First-principles data

## CdK3B5O10 (space group P2_1/c)
r2SCAN results
theoretical band gap: 4.50 eV

## Ta6Nb3Ru (space group P21/m), (010) surface
r2SCAN results
surface energy: 2.53 J/m2

## AlGa2InO6 (100) surface (space group P-1), slab: large
the study of adsorption in HSE06+D4 (starting from r2SCAN's structures) results
adsorption energy of OH by HSE06+D4: 2.25 eV

## ordered Sn0.9375Si0.0625S2 (space group R-3m)
r2SCANh results
net moment: 0.00 μB/atom

## PtU (space group Cmcm)
r2SCAN results
surface energy of the lowest termination of the easiest face: 1.10 J/m²
work function of the lowest termination of the easiest face: 3.62 eV

## Na2NiH4 (space group I4/mmm)
PBEsol results
shear modulus: 27 GPa
Young's modulus: 67 GPa

## MnIn7Ga24N32 (space group P-43m)
r2SCANh results
density: 6.36 g/cm³
energy above competing phases: 71 meV/atom

## N3SeS4Cl5 (space group P2_1/c)
r2SCAN+rVV10 results
bulk modulus: 15 GPa

## SnGaAgTe4 (space group I-4)
r2SCAN+rVV10 results
net moment: 0.00 μB/atom

## rock-salt PbS (311) surface
r2SCAN results
surface energy: 0.32 J/m2

## AlGa2AsTe3 (511) surface (space group Cm)
r2SCAN+rVV10 results
surface energy: 0.57 J/m2

## NiLaO2 (space group P4/mmm)
r2SCAN results
bulk modulus: 160 GPa